DFT (r2SCAN) run on BaIrSn [C2/m], Ir-193 Mossbauer data finished: ΔEQ(Ir) = 4.14 mm/s, electric field gradient Vzz at Ir = 26.4 ×10²¹ V/m², Ir-site field-gradient asymmetry parameter = 0.30
DFT (r2SCAN) run on La2Pd3AuAs4 [P-4m2], Au-197 Mossbauer data finished: ΔEQ(Au) = -0.12 mm/s, electric field gradient Vzz at Au = -1.09 ×10²¹ V/m², Au-site field-gradient asymmetry parameter = 0.00
r2SCAN+rVV10 run on BaCeAuSe3 [Cmcm], Au-197 Mossbauer data finished: ΔEQ(Au) = -1.10 mm/s, electric field gradient Vzz at Au = -9.60 ×10²¹ V/m², Au-site field-gradient asymmetry parameter = 0.72
DFT (r2SCAN) run on K6Au2HgO [C2/m], Au-197 Mossbauer data finished: ΔEQ(Au) = -1.20 mm/s, electric field gradient Vzz at Au = -10.8 ×10²¹ V/m², Au-site field-gradient asymmetry parameter = 0.51
DFT (r2SCAN) run on Sc2IrPt3Si4 [P-4m2], Ir-193 Mossbauer data finished: ΔEQ(Ir) = -1.32 mm/s, electric field gradient Vzz at Ir = -8.58 ×10²¹ V/m², Ir-site field-gradient asymmetry parameter = 0.00
DFT (r2SCAN) run on Hf2ZrCoIr2Al3 [Amm2], Ir-193 Mossbauer data finished: ΔEQ(Ir) = 6.63 mm/s, electric field gradient Vzz at Ir = 43.0 ×10²¹ V/m², Ir-site field-gradient asymmetry parameter = 0.04
DFT (r2SCAN) run on Rb2AuF6 [C2/m], Au-197 Mossbauer data finished: ΔEQ(Au) = -2.74 mm/s, electric field gradient Vzz at Au = -25.8 ×10²¹ V/m², Au-site field-gradient asymmetry parameter = 0.08
DFT (r2SCAN) run on SrMg2Au2Ge2 [R-3m], Au-197 Mossbauer data finished: ΔEQ(Au) = 2.26 mm/s, electric field gradient Vzz at Au = 21.3 ×10²¹ V/m², Au-site field-gradient asymmetry parameter = 0.00